formula, symmetry, case, functional, quadrupole coupling eQVzz/h of ⁶⁷Zn [MHz], net spin on the atom (in its Voronoi cell) [electrons]
wurtzite ZnO, P63mc, "As on O's site, charge +1, spin 1, about C1 symmetry, nucleus: Zn with 3 O at 1.92 Å and 1 As at 2.47 Å, 2.47 Å from the atom with the most spin", r²SCAN on HSE06 geometries, 46.0, 0.115